amorphous Si3N4 film surface with NH2 and NH site densities of 4.3 and 4.3 nm⁻², respectively, reaction N-H* + HfCp(NMe2)3 → N-Hf(C5H5)(NMe2)2* + HNMe2 (HfCp(NMe2)3 = (cyclopentadienyl)tris(dimethylamido)hafnium) at a full inhibitor layer of butanal (bound by butanal → C4H8O*; 0.9 per nm²), 1.16 nm² surface unit cell by rev-vdW-DF2//r²SCAN+rVV10 (remark: not checked against measurements; its edge-sharing tetrahedra may be unusually reactive; one patch of a glass that a learned potential made; the slab has a lower form) → TS energy relative to separated reactants -0.21 eV, activation barrier relative to the adsorbed state 0.78 eV, change in transition-state energy due to the inhibitor (inhibited − uninhibited, most favorable site on each) 0.10 eV, E(adsorbed products) − E(separated reactants) -0.68 eV, reaction energy from the separated reactants to the separated products -0.58 eV
amorphous SiO2 with 4.1 OH/nm², reaction O-[C4H12NSi]* + MoOF4 → O-MoOF3* + [C4H12NSi]F at a full inhibitor layer of bis(dimethylamino)dimethylsilane (bound by SiMe2(NMe2)2 + H* → SiC4H12N* + C2H7N; 2.1 per nm²), less one molecule per cell,, 1.45 nm² surface unit cell by optB88-vdW//r²SCAN+rVV10 (remark: not checked against measurements; an unconfirmed saddle; one patch of a glass that a learned potential made; the reference layer relaxed to a lower form; the slab has a lower form) → TS energy relative to separated reactants 0.39 eV
amorphous HfO2 with 6.7 OH/nm², reaction O-H* + HfCp(NMe2)3 → O-Hf(C5H5)(NMe2)2* + HNMe2 (HfCp(NMe2)3 = (cyclopentadienyl)tris(dimethylamido)hafnium) at a full inhibitor layer of butylphosphonic acid (bound by BuPO3H2 + OH* → PC4H10O3* + H2O; 3.3 per nm²), less one molecule per cell,, 1.19 nm² surface unit cell by HSE06-D3(BJ)//r²SCAN+rVV10 (remark: not checked against measurements; from a constrained structure, not a true saddle; one patch of a glass that a learned potential made) → TS energy relative to separated reactants -1.09 eV, activation barrier relative to the adsorbed state 0.22 eV, change in transition-state energy due to the inhibitor (inhibited − uninhibited, most favorable site on each) 0.66 eV
bare W(110), reaction [C2H6N]* + HfCp(OMe)3 → OMe* + [C2H6N]Hf(C5H5)(OMe)2 (HfCp(OMe)3 = (cyclopentadienyl)trimethoxohafnium) at a full inhibitor layer of bis(dimethylamino)dimethylsilane (bound by SiMe2(NMe2)2 → SiC4H12N* + C2H6N*; 1.3 per nm²), 1.48 nm² cell by r²SCAN+rVV10 (remark: not checked against measurements; a structure isn't fully relaxed; from a constrained structure, not a true saddle) → TS energy relative to separated reactants 1.05 eV, activation barrier relative to the adsorbed state 1.71 eV
bare Ru(0001), reaction CoCp(CO)2 → Co(C5H5)(CO)* + CO* (CoCp(CO)2 = dicarbonyl(cyclopentadienyl)cobalt) at a full inhibitor layer of bis(dimethylamino)dimethylsilane (bound by SiMe2(NMe2)2 → SiC6H17N2* + ½ H2; 1.9 per nm²), 1.57 nm² cell by rev-vdW-DF2//r²SCAN+rVV10 (remark: not checked against measurements; the inhibitors move aside, over an unknown barrier; the top may be a constrained point on the way into the layer) → TS energy relative to separated reactants -0.10 eV
amorphous Al2O3 with 7.2 OH/nm², reaction O-[C3H9Si]* + MoO2Cl2 → O-MoO2Cl* + [C3H9Si]Cl at a full inhibitor layer of chlorotrimethylsilane (bound by SiMe3Cl + H* → SiC3H9* + HCl; 2.7 per nm²), less one molecule per cell,, 1.11 nm² surface unit cell by r²SCAN+rVV10 (remark: not checked against measurements; one patch of a glass that a learned potential made; the slab has a lower form) → TS energy relative to separated reactants 0.17 eV, activation barrier relative to the adsorbed state 1.36 eV, E(adsorbed products) − E(separated reactants) -0.68 eV, reaction energy from the separated reactants to the separated products -0.22 eV